{"formula": "the aqueous cleavage of the Si-C bond of Si(CH3)3-CH3 (a cluster model of a low-k organosilicate) by HF2⁻", "case": "3 further explicit waters, etchant at 1 mol/L, direct path with no adduct", "xc": "LC-ωPBE-D3(BJ)/SMD//B3LYP-D4", "remark": "this method missed its lab check; B3LYP-D4 and ωB97M-V disagree, so the saddle may be misplaced", "Gibbs energy barrier at 25 °C (largest rise from the reactants or any minimum reached first) [kJ/mol]": 185.4, "log10 of the Eyring rate per bond in s⁻¹ (25 °C, 1 mol/L of etchant)": -19.7}